Computed values

- BiO2 [C2/c], (110) surface, 15.4 Å film: r²SCAN electron work function 5.38 eV
- FeGa2Al6, (10-10) film, about 12 Å thick (on the ordered crystal's own axes), with In for the outermost Al: r²SCAN (remark: doubtful) electron work function 4.32 eV
- Au4MgTi(1 0 1) slab [P4/mmm], 12.7 Å film: MGGAC electron work function 4.57 eV
- InRuSc(10-10) slab [P-62m], 10.9 Å film: r²SCAN electron work function 4.23 eV
- Al2CuPtTi2(11-20) slab [P-6m2], 6.5 Å film: HSE06 electron work function 4.77 eV
- AuCoIn3(11-20) slab [P3m1], 9.0 Å film: HISS electron work function 4.49 eV
- CuIn2Pd3(1 1 0) slab [P4/mmm], 6.9 Å film: r²SCAN electron work function 4.64 eV
- AlNi6Ti5(0 0 1) slab [Immm], 17.9 Å film: r²SCAN electron work function 4.04 eV
- Mo10W(1 0 0) slab [C2/m], 4.8 Å film: r²SCAN electron work function 4.18 eV
- Au3In3PdSn3(11-20) slab [P3m1], 8.9 Å film: r²SCAN electron work function 4.39 eV
- GeNiV(0 1 0) slab [P2_1/m], 4.0 Å film: LDA electron work function 4.80 eV
- Ir3V(0001) slab [P6_3/mmc], 8.6 Å film: HSE12s electron work function 5.58 eV
- Ag4PdSn(0 1 0) slab [C2/m], 4.3 Å film: r2SCAN+SOC electron work function 4.27 eV
- Hf2TiTe6, neutral Ti-on-Te antisite (next to 3 Hf) in a sheet, 27-atom cell: r2SCAN+SOC (remark: doubtful) electron work function 4.68 eV
- H5NiSr2(1 0 0) slab [I4mm], 5.2 Å film: HSE06 (remark: doubtful) electron work function 1.96 eV
- FeIr5(0 1 0) slab [Cm], 8.1 Å film: HSE12s (remark: doubtful) electron work function 4.71 eV
- Ta5Nb4Pt [P4/mmm], (110) surface, 9.3 Å film: HSE06 electron work function 4.69 eV
- In3S2Se2(1 1 0) slab [C2/m], 7.4 Å film: r²SCAN electron work function 5.04 eV
- AlW2, (11-20)-oriented film, about 13 Å thick ({110} on the underlying cubic axes), with Cu for the outermost Al: HSE06 electron work function 4.87 eV
- MgNi2Sc3(1 0 1) slab [P4/mmm], 9.1 Å film: PBEsol electron work function 3.71 eV
- Cu2O3Zn(1 0 0) slab [Pmmn], 5.9 Å film: r²SCAN electron work function 4.64 eV
- Al2CNb3(0 0 1) slab [P4_132], 3.5 Å film: r2SCAN+rVV10 (remark: doubtful) electron work function 3.93 eV
- La2Au2Ga [P4/mbm], (100) surface, 7.9 Å film: PBEsol electron work function 3.22 eV
- Hf4N4Sc(0 0 1) slab [I4/m], 4.5 Å film: BLYP electron work function 1.80 eV